First-principles data

| crystal | system | theory | remark | result |
|---|---|---|---|---|
| amorphous In-Ga-Zn-O (In:Ga:Zn = 1:3:2) | O atom (neighbours Ga at 1.88 Å (which has 4 O), Ga at 1.91 Å (4 O), Ga at 1.96 Å (5 O)), defect-free, melt-quenched sample 4 | HSE06 ΔSCF on r2SCAN geometries | not checked against measurements; a learned potential made the glass | O 1s core-level binding energy shift relative to the O average in the defect-free film 0.10 eV |
| amorphous InGaZnO4 cooled from the melt at 3 K/ps | O atom (neighbours Zn at 1.98 Å (which has 4 O), In at 2.08 Å (5 O), In at 2.13 Å (5 O), In at 2.54 Å (4 O); 3.09 Å from the defect) at an O vacancy (charge 0; the missing O was bonded to 3 In; nearest metals In at 1.9 Å, In at 2.0 Å, In at 2.1 Å, Zn at 2.9 Å and Ga at 3.4 Å) | HSE06 ΔSCF on r2SCAN geometries | not checked against measurements; a learned potential made the glass | O 1s core-level binding energy shift relative to the O average in the defect-free film -0.45 eV |
| amorphous Al2O3 with 7.2 OH per nm² | O atom (bonded to S, and to Al of the surface) of intact adsorbed MeSO3H, coverage 0.90 per nm² | PBEsol ΔSCF on r2SCAN+rVV10 geometries | not checked against measurements; one small patch, and a learned potential made the glass; the surface is metastable, as it has a lower form; at best metastable, as a reacted form is lower | O 1s CLS w.r.t. the S-bound O site of gas-phase MsOH -0.37 eV |
| SiO2 film on the Si(111) substrate | O atom (bonded to 2 Si at 1.60 to 1.72 Å with an angle of 129°; 2.3 Å from the defect's centre; 1.0 Å into the amorphous SiO2 from the interface) at interstitial H (charge -1; 0.5 Å into the amorphous SiO2 from the interface) in a stack | HSE06 ΔSCF | atoms' shifts narrowly missed their lab check; one small model of the interface | XPS binding-energy shift of O 1s from the same atom's defect-free value -1.22 eV |
| Al2O3 film on the Ge(001) substrate | O atom (bonded to 1 Ge at 1.85 Å and 2 Al at 1.89 to 1.90 Å; 1.3 Å into the amorphous Al2O3 from the interface) in a stack | PBEsol ΔSCF on HSE06 geometries | atoms' shifts narrowly missed their lab check; one small model of the interface | O 1s chemical shift from the average binding energy in the bulk-like region of the amorphous Al2O3 -0.33 eV; initial-state component of the oxygen 1s chemical shift from the mean peak position inside the amorphous Al2O3 0.71 eV; O 1s final-state shift vs. the mean BE inside the a-Al2O3 layer -1.04 eV |
| amorphous In-Ga-Zn-O (In:Ga:Zn = 2:1:1) | O atom (neighbours Ga at 1.87 Å (which has 4 O), Ga at 1.92 Å (4 O), In at 2.15 Å (6 O)), defect-free, melt-quenched sample 7 | HSE06 ΔSCF on r2SCAN geometries | not checked against measurements; a learned potential made the glass | O 1s core-level binding energy shift relative to the O average in the defect-free film 0.37 eV |
| amorphous In-Ga-Zn-O (In:Ga:Zn = 2:2:1) | O atom (neighbours Ga at 1.84 Å (which has 4 O), Ga at 1.88 Å (4 O), In at 2.14 Å (6 O)), defect-free, melt-quenched sample 8 | r2SCAN ΔSCF | not checked against measurements; a learned potential made the glass | O 1s core-level binding energy shift relative to the O average in the defect-free film 0.86 eV |
| Al2O3/InAs(001) stack (In-terminated substrate) | O atom (bonded to 4 Al at 1.76 to 2.21 Å; 3.1 Å into the amorphous Al2O3 from the interface) in a stack | HSE06 ΔSCF | atoms' shifts narrowly missed their lab check; one small model of the interface | O 1s chemical shift from the average binding energy in the bulk-like region of the amorphous Al2O3 0.56 eV |
| amorphous In-Ga-Zn-O (In:Ga:Zn = 4:2:3) | O atom (of a hydroxyl; neighbours In at 2.17 Å (which has 5 O), In at 2.32 Å (6 O), In at 2.34 Å (6 O); H at 0.974 Å; 0.97 Å from the defect) at interstitial H (charge +1; as a hydroxyl; nearest metals Zn at 2.4 Å, In at 2.4 Å, In at 2.7 Å, In at 2.8 Å and In at 3.0 Å) | LAK ΔSCF on r2SCAN geometries | a learned potential made the glass; without the cell's charged background, about 0.2 eV higher per unit of positive charge | O 1s core-level binding energy shift relative to the O average in the defect-free film 1.30 eV |
| SiO2(101) (α-cristobalite, single SiOH: 4.9 nm⁻²) | O atom (in CH3Cl3MoO; bonded to C and Mo) of the adsorbed product of the step O-MoCl4* + MeOH → O-MoCl3(OMe)* + HCl (earlier: MoCl5 binds at O-H and loses Cl as HCl), areal coverage of 0.61 per square nanometer | HSE06 ΔSCF on r2SCAN+rVV10 geometries | not checked against measurements; the product may have lower forms | O 1s core-level shift (CLS) with respect to O bonded to H and C in gas-phase MeOH -0.95 eV |
| amorphous HfO2 on amorphous In2O3 | O atom (bonded to 1 H at 0.99 Å and 2 Hf at 2.06 to 2.12 Å; bonded to the added H; 1.7 Å into the amorphous HfO2 from the interface) at an O vacancy with added 2 H (charge +4; 0.3 Å into the amorphous In2O3 from the interface) in a stack | r2SCAN ΔSCF on HSE06 geometries | atoms' shifts narrowly missed their lab check; one small model of the interface; includes a wider rearrangement of the stack; atoms move off their sites; the passivant doesn't stay bonded at the defect | XPS binding-energy shift of O 1s from the same atom's defect-free value 2.34 eV |
| HfO2/SiO2 on a (110)-oriented silicon substrate | O atom (bonded to 2 Si at 1.62 to 1.64 Å with an angle of 140°; 3.3 Å from the defect's centre; 0.6 Å into the amorphous SiO2 from the Si/SiO2 interface at the channel's lower face) at a Si dangling bond (backed by three Si, a centre of the Pb family) (charge +1; 1.2 Å into the Si from the Si/SiO2 interface at the channel's lower face) in a stack | HSE06 ΔSCF | atoms' shifts narrowly missed their lab check; one small model of the interface | XPS binding-energy shift of O 1s from the same atom's defect-free value 0.45 eV |